{"formula": "(101) surface of α-cristobalite SiO₂ with 4.9 Q³ silanols/nm²", "case": "band of the Ru-C stretch of C bonded to O and Ru (one mode per cell) at the reacting site after the step O-Ru(C5H5)(CO)2* + H2O → O-Ru(OH)(CO)2* + CpH (earlier: RuCpEt(CO)2 binds at O-H and loses Et as C2H6), 1.6 nm² cell", "xc": "rev-vdW-DF2", "remark": "not checked against measurements; the product may have lower forms", "infrared intensity (per cell, field normal to the surface) [km/mol]": 1.0}